Calculated properties

| Crystal | Symmetry | Case | Theory | Remark | Result | experiment |
|---|---|---|---|---|---|---|
| InAl2AsSb2 | P3m1 | - | PET-MAD-S 1.6 (machine-learned potential) | - | min. optical phonon freq. at Γ (imag. as negative) 39.05 cm-1 | - |
| Bi2Te3-type indium(III) telluride | - | +4.5% uniaxial deformation along [112̄0] | optB88-vdW | - | calculated E_gap 0.00 eV | unstrained In2Te3 (α, F-43m): band gap = 1.12 eV (300 K, electrical) |
| Al5N2As3 | Imm2 | - | DFT-r2SCAN | - | density 3.823 g/cm^3; average nearest-neighbor distance 2.084 Å; a 3.625 Å; b-axis length 18.25 Å; length of lattice vector c 5.089 Å; average distance from the Al site to the atoms in its nearest-neighbour shell 1.985 Å | - |
| KNaTiF6 | P312 | +3% biaxial strain in the (10-10) plane, other dimensions held | DFT-PBEsol | without LO-TO splitting | maximum zone-center phonon frequency (no LO-TO splitting) 575 cm-1 | - |